DFT results

| Crystal | Space group | Case | Functional | Remark | Result | lab value |
|---|---|---|---|---|---|---|
| GaV₃C | Cmcm, No. 63 | B_C defect, 1 in 6 | DFT-HSE06 | - | N(E) within ~0.4 eV of EF 0.400 states/eV per atom | - |
| MgAgZn2Se4 | I-42m | Hg substituting for Zn, 1 in 8 | r2SCAN+SOC | - | N(E) within ~0.4 eV of EF 0.514 states/eV per atom | - |
| Ag₄Pt₃ | R3, No. 146 | - | DFT-r2SCAN | - | N(E) within ~0.4 eV of EF 0.595 states/eV per atom | - |
| ZnPdPtSc | I4̄m2, No. 119 | V_Pt⁰ defect, 32-atom cell | OFR2 | - | N(E) within ~0.4 eV of EF 0.429 states/eV per atom | - |
| Ga₅MnSc₆ | Immm, No. 71 | - | DFT-HSE06 | - | N(E) within ~0.4 eV of EF 0.285 states/eV per atom | - |
| CoPt3 | Pm-3m | - | PBEsol+SOC | - | N(E) within ~0.4 eV of EF 1.377 states/eV per atom; maximum atom-resolved spin moment 1.902 Bohr magnetons; maximum absolute site-resolved orbital moment m_orb 0.055 Bohr magnetons | ordered moment 1.64 μB (L1_2 ordered, for Co, bulk, chemically ordered, polarized neutron scattering) |
| MoCr2 | Fd-3m | V substituting for Cr, 1 in 16 | DFT-PBEsol | - | N(E) within ~0.4 eV of EF 1.325 states/eV per atom | - |
| In₃Sc₁₀Sb₃ | P6̄2m, No. 189 | V_Sb⁰ defect, 32-atom cell | DFT-PBEsol | - | N(E) within ~0.4 eV of EF 0.949 states/eV per atom | - |
| anti-ThCr2Si2-type BiLa₂O₂ | - | Ce_La defect, 25% Ce | DFT (LDA) | doubtful: the average over energy may be far from the value at the Fermi level itself, and can even change the other way | N(E) within ~0.4 eV of EF 1.430 states/eV per atom | - |
| Ga3Al3NAs5 | Pm | neutral Ga vacancy (site 3 of 3), 24-atom cell | DFT-HSE06 | - | N(E) within ~0.4 eV of EF 0.259 states/eV per atom | - |
| HfZr3Ti4N4 | Pm | neutral Zr interstitial, 24-atom cell | r2SCAN+rVV10 | doubtful: the average over energy may be far from the value at the Fermi level itself, and can even change the other way | N(E) within ~0.4 eV of EF 0.474 states/eV per atom | - |
| Ga₄N₂AsSb | P4̄m2, No. 115 | P_Sb defect, 1 in 4 | mBEEF | doubtful | N(E) within ~0.4 eV of EF 0.120 states/eV per atom | - |
| ZnNi₂IrSc₄ | R3̄m, No. 166 | Zn_Ir⁰ defect, 32-atom cell | DFT-HSE06 | - | N(E) within ~0.4 eV of EF 0.457 states/eV per atom | - |
| La2Pd4ZnAl3 | C222 | Ga substituting for Al (4-fold site), 1 in 9 | DFT-r2SCAN | - | N(E) within ~0.4 eV of EF 0.631 states/eV per atom | - |
| CoRb₂Se₂ | Ibam, No. 72 | Coᵢ⁰ defect, 30-atom cell | DFT-PBEsol | not the ground state | N(E) within ~0.4 eV of EF 0.630 states/eV per atom; electron spin polarization in an energy window around EF -71.87 %; net spin magnetization integrated over the cell 18.99 Bohr magnetons; maximum atom-resolved spin moment 2.162 Bohr magnetons | - |
| NbRhPtZn | I-4m2 | neutral H interstitial, 32-atom cell | MS1 | - | N(E) within ~0.4 eV of EF 0.463 states/eV per atom | - |
| In₂Rh₃Y₃ | P6₃/mcm, No. 193 | Sn_In defect, 1 in 8 | HISS | - | N(E) within ~0.4 eV of EF 0.460 states/eV per atom | - |
| CuScMg₂ | P4mm, No. 99 | Cu_Mg⁰ defect (12-fold site), 32-atom cell | DFT-PBEsol | - | N(E) within ~0.4 eV of EF 0.649 states/eV per atom | - |
| BaAuZn2Ge | I4mm | Cd substituting for Au, 1 in 5 | DFT-PBEsol | - | N(E) within ~0.4 eV of EF 0.385 states/eV per atom | - |
| Rh₅NbSi | P4/mmm, No. 123 | V_Si⁰ defect, 28-atom cell | DFT-PBEsol | - | N(E) within ~0.4 eV of EF 0.881 states/eV per atom | - |
| MgPdGa | P-62m | - | DFT-HSE06 | - | N(E) within ~0.4 eV of EF 0.265 states/eV per atom | - |
| NbTaC₂ | P4/nmm, No. 129 | Hf_Nb defect, 1 in 8 | DFT-PBEsol | - | N(E) within ~0.4 eV of EF 0.328 states/eV per atom | - |
| Al₃Pt₄ScLa₂ | C222, No. 21 | Hg_Al defect (4-fold site), 1 in 9 | BEEF-vdW | - | N(E) within ~0.4 eV of EF 0.753 states/eV per atom | - |
| Zr10Ga3Sb3 | P-62m | - | DFT (LDA) | - | N(E) within ~0.4 eV of EF 0.639 states/eV per atom | - |
| W₈PbTa₇ | C2/m, No. 12 | far pair | DFT-PBEsol | - | N(E) within ~0.4 eV of EF 0.689 states/eV per atom | - |
| NbZr₄C₂N₃ | R3m, No. 160 | Sn_Zr defect (site 2 of 4), 25% Sn | DFT-HSE06 | - | N(E) within ~0.4 eV of EF 0.147 states/eV per atom | - |
| MoAl5 | C2/c | Sr substituting for Mo, 1 in 6 | DFT-PBEsol | - | N(E) within ~0.4 eV of EF 0.313 states/eV per atom | - |
| TiHfTe₄ | P3̄m1, No. 164 | - | r2SCAN+rVV10 | - | N(E) within ~0.4 eV of EF 0.373 states/eV per atom | - |
| AlB2-type ZrB₂ | - | Cu_Zr defect, 25% Cu | vdW-DF2 | - | N(E) within ~0.4 eV of EF 0.251 states/eV per atom | - |
| Pt₂Si₃ | P6₃/mmc, No. 194 | Au_Pt defect, 1 in 16 | rev-vdW-DF2 | - | N(E) within ~0.4 eV of EF 0.301 states/eV per atom | - |
| AgNi₂Co₂Nb | Imm2, No. 44 | - | DFT-PBEsol | - | N(E) within ~0.4 eV of EF 1.014 states/eV per atom; electron spin polarization in an energy window around EF -27.83 %; maximum atom-resolved spin moment 0.640 Bohr magnetons; E_MCA (positive: easy axis, negative: easy plane) 0.016 meV atom⁻¹; E_MCA/V (easy axis positive) 0.207 MJ/m³; orbital magnetic moment of the most magnetic element 0.045 Bohr magnetons | - |
| W₃NbSe₄Te₄ | P3m1, No. 156 | V_Te⁰ defect (site 3 of 4), 36-atom cell | DFT-HSE06 | - | N(E) within ~0.4 eV of EF 0.126 states/eV per atom | - |